Simulation summary

DD-PBE0 on HSE06 geometries predicts that a Mo-on-Hf substitution in monoclinic HfO2 (charge -3, spin 1/2, about C1 symmetry, nucleus: Hf with 7 O at 2.04 to 2.26 Å, 3.82 Å from the atom with the most spin) (remark: hardly checked against measurements for such a metal; this charge is never the stable one; the isotropic part lacks core polarization) has an isotropic hyperfine coupling constant of ¹⁷⁷Hf of 8.50 MHz and a ¹⁷⁷Hf anisotropic hyperfine parameter b (A∥ = a + 2b) of 0.44 MHz.